Crystal  Space group  Case  Theory  Strain-induced change in total energy [meV atom⁻¹]  Mean in-plane stress (negative in compression) [GPa]
In$_4$PbGe$_3$Te$_4$  Pm  +2.25% biaxial strain parallel to (001), zero out-of-plane strain  r2SCAN+rVV10  8.285  1.754